Crystal & Case & Theory & Remark & Isotropic 91Zr hyperfine splitting constant of the atom bearing the most spin density, in the 0 charge state [MHz] \\
\hline
H_i point defect near the interface of a-ZrO$_2$ on a-Al$_2$O$_3$ & on the a-Al$_2$O$_3$ side, 1.4 Å from interface 2, bonds: 1 O at charge +1, 1 Zr at charge -1 & HSE06 & one site in one model; the H stays a proton, with its electrons on the stack's own atoms; this method missed its lab check & 56.3 \\